Within r2SCANh, LiSrNbS4 in I-4 is found to have a net magnetic moment of 0.00 μB/atom. tetragonal europium rhodium iridium arsenide Eu2Rh3IrAs4 in No. 115 was studied in r²SCAN, where its net magnetic moment equals 0.00 μB/atom. Within r²SCAN, MnFeAs in P-62m is found to have a net magnetic moment of 0.00 μB/atom. Within r2SCAN+rVV10, orthorhombic Sb2O3 in No. 45 is found to have a net magnetic moment of 0.00 μB/atom. trigonal manganese chromium telluride MnCrTe2 in No. 164 was studied in GGA-PBE, where its net magnetic moment equals 0.22 μB/atom. HfZrO4 in P-4m2 was studied in r²SCAN, where its net magnetic moment equals 0.00 μB/atom. monoclinic potassium manganese oxide KMnO2 in No. 12 was studied in r2SCANh, where its net magnetic moment equals 0.00 μB/atom. Within r²SCAN, orthorhombic LiPbOBr in No. 62 is found to have a net magnetic moment of 0.00 μB/atom. Within HSE06+D3, tetragonal potassium titanium fluoride KTiF4 in No. 123 is found to have a net magnetic moment of 0.00 μB/atom. Within r²SCAN, orthorhombic mercury niobium oxide HgNb2O6 in No. 60 is found to have a net magnetic moment of 0.00 μB/atom. tetragonal niobium vanadium oxide NbVO4 in No. 109 was studied in r2SCAN+rVV10, where its net magnetic moment equals 0.33 μB/atom. orthorhombic FeSO4 in No. 62 was studied in r2SCAN+U+rVV10, where its net magnetic moment equals 0.00 μB/atom. Within r2SCAN+rVV10, trigonal Sc2BPS6 in No. 147 is found to have a net magnetic moment of 0.00 μB/atom. Within r2SCAN+rVV10, monoclinic Pb4SiO4Br4 in No. 14 is found to have a net magnetic moment of 0.00 μB/atom. Within HSEsol, monoclinic lanthanum tin telluride La2SnTe3 in No. 11 is found to have a net magnetic moment of 0.00 μB/atom. epsilon-Mn4N was studied in r²SCAN, where its net magnetic moment equals 1.16 μB/atom. Measurements on it find a saturation moment per atom of 0.2 μB (0 K).